With DFT-LDA, we obtain for Hf$_2$PtSe$_4$TeS [Cm] (remark: doubtful: it includes the strain energy of another functional's geometry) a mixing energy relative to Hf$_2$PtSe$_4$Te$_2$ and Hf$_2$PtSe$_4$S$_2$ in the Cm structure of -20.60 meV per atom.
With r²SCAN, we obtain for the Ti$_3$Ag (100) surface [P4/nmm] (7.2 Å slab) (remark: doubtful: the cells may differ in a second way, such as a distortion that only some of them made, so their differences needn't come from the stated change) a WF of 3.49 eV.
Calculations on the Y$_2$ZrRh$_3$ (10-10) surface [P-3m1] (4.1 Å slab) with r2SCAN+SOC yield a density of states within about 0.2 eV of the Fermi energy of 0.962 states/eV per atom.
Calculations on the AlNbO$_4$ (110) surface [I4$_1$md] (9.1 Å slab) with r²SCAN yield a VBM depth below vacuum of 8.06 eV.
Calculations on KOsF$_6$ [R-3m] with HSE yield a calculated band gap E$_g$ of 3.50 eV.
With MACE-MPA-0+D3(BJ) (machine-learned potential), we obtain for ordered In$_{0.25}$Al$_{0.5}$Ga$_{0.25}$P$_{0.75}$Sb$_{0.25}$ [Pm] a bulk modulus B of 77 GPa.
Calculations on NaRhS2 [P-3m1] with HSE yield a calculated smallest valence-to-conduction band gap at the same k-point of 2.295 eV and a hole eff. mass (directional harmonic avg.) of 1.496 m0.
With GGA-PBEsol, we obtain for Ba$_3$Sr$_3$Ir$_3$AlGa$_2$ [Cm] a volume per atom of 33.5 Å³ per atom.
Calculations on Cu substituting for Zn (6-fold site) in Zn2TiO4 [P4322] (1 in 8) with GGA-PBEsol yield a total spin magnetic moment of the cell of 1 Bohr magnetons and a max. atomic spin moment m$_s$ of 0.594 Bohr magnetons.
With TASK, we obtain for antimony on the sulfur site (Sb$_{S}$) (site 2 of 2) in ordered SnS$_{1.5}$Se$_{0.5}$ [C2] (substituted fraction x = 1/18) a total spin magnetic moment of the cell of 1 Bohr magnetons and a max. atomic spin moment m$_s$ of 0.402 Bohr magnetons.
Calculations on CdIn$_2$SnP$_4$ [I-42m] with r²SCAN yield an elastic stiffness constant C$_{33}$ of 94.35 GPa, an elastic stiffness constant C$_{44}$ of 44.94 GPa, a Hill-averaged Poisson ratio of 0.286, a polycrystalline longitudinal elastic wave velocity v$_l$ of 4.843 km/s, a polycrystalline shear wave velocity of 2.649 km/s and a Debye temperature from elastic constants of 298.3 K.
Calculations on IrRuNi$_6$Ge$_2$Si$_6$ [R3] with GGA-PBEsol yield a calculated band gap E$_g$ of 0.00 eV.
With vdW-DF2, we obtain for the (010) surface of Cd3HgS3Se [Cm] (4.2 Å film) (remark: doubtful: it includes the strain energy of another functional's geometry) a surface energy σ of 0.31 J/m2.
Calculations on AgAu$_3$C$_4$N$_4$S$_4$ [P1] with HSE yield a mixing energy relative to AgCNS and AuCNS in the C2/c structure of 0.190 meV per atom.
With r2SCAN+SOC, we obtain for a neutral Zr vacancy (15-fold site) in Zr3IrN [Cmcm] (30-atom cell) a density of states within about 0.4 eV of the Fermi energy of 0.597 states/eV per atom.
Calculations on the (0001) surface of In2Se [P-3m1] (11.1 Å film) with DFT-LDA (remark: doubtful: it includes the strain energy of another functional's geometry) yield a surface energy σ of 0.46 J/m2.
Calculations on a neutral Mg vacancy in MgCd3S2Se2 [R3m] (32-atom cell) with HSE yield a calculated width of the largest electronic gap close to E$_F$ of 1.573 eV, a calculated occupied-unoccupied gap of 0.000 eV, a total spin magnetic moment of the cell of 2 Bohr magnetons and a max. atomic spin moment m$_s$ of 0.363 Bohr magnetons.
Calculations on the (10-10) surface of Mg4AuZn3 [R-3m] (6.6 Å film) with r²SCAN yield a surface energy σ of 0.96 J/m2.
With r²SCAN, we obtain for the Ni$_3$Sn$_2$Sb (100) surface [Cmcm] (17.7 Å slab) a surface energy σ of 1.34 J/m2.
Calculations on YNb$_{17}$C$_9$ [R3m] with HSE yield a density of states within about 0.4 eV of the Fermi energy of 0.341 states/eV per atom.
Calculations on the SrCuInSe$_3$ (010) surface [P2$_1$/m] (4.0 Å slab) with HSE yield an electron affinity χ of 3.23 eV.
With r²SCAN, we obtain for the Sr$_2$Pt$_2$In (100) surface [C2/c] (9.9 Å slab) a WF of 2.76 eV.
With GGA-PBEsol, we obtain for the (010) surface of W2GeSi3 [Immm] (7.9 Å film) a density of states within about 0.2 eV of the Fermi energy of 0.595 states/eV per atom.
Calculations on the RuNi$_5$ (010) surface [Pmmn] (7.5 Å slab) with r2SCAN+rVV10 yield a WF of 4.54 eV.
Calculations on Sc$_2$Fe$_2$CSn$_2$ [C2/m] with GGA-PBEsol yield a bulk modulus B of 107 GPa.
Calculations on the neutral hydrogen interstitial (H$_{i}$) in Cu$_3$BiS$_4$ [I-42m] (32-atom host supercell) with r²SCAN yield a greatest distance moved by any host atom of 0.551 angstrom.
With MACE-MPA-0 (machine-learned potential), we obtain for a neutral sulfur vacancy (V$_{S}$) (site 1 of 6) in Cd$_6$HgS$_6$Se [R3m] (vs. pure elements, 42 atoms/cell) a formation energy E$_f$ of 1.53 eV.
Calculations on palladium on the magnesium site (Pd$_{Mg}$) (3-fold site) in hexagonal Mg$_3$BN$_3$ (substituted fraction x = 1/24) with GGA-PBEsol (remark: doubtful) yield a total spin magnetic moment of the cell of 0.125 Bohr magnetons and a max. atomic spin moment m$_s$ of 0.051 Bohr magnetons.
With HISS, we obtain for the RuRh$_2$ (001) surface [I4/mmm] (17.0 Å slab) (remark: doubtful: it includes the strain energy of another functional's geometry) a surface energy σ of 2.65 J/m2.
With PET-OMat-S (machine-learned potential), we obtain for CuInSbS$_4$ [Imma] a volume per atom of 21.8 Å³ per atom.
With GGA-PBEsol, we obtain for the (100) surface of HfZrNb2Si2 [I4mm] (7.6 Å film) a surface energy σ of 2.62 J/m2.
With r²SCAN, we obtain for arsenic on the antimony site (As$_{Sb}$) in ordered Ga$_{0.5}$Al$_{0.5}$Sb [C222] (substituted fraction x = 1/16) (remark: doubtful: the cells may differ in a second way, such as a distortion that only some of them made, so their differences needn't come from the stated change) a density of states within about 0.4 eV of the Fermi energy of 0.340 states/eV per atom.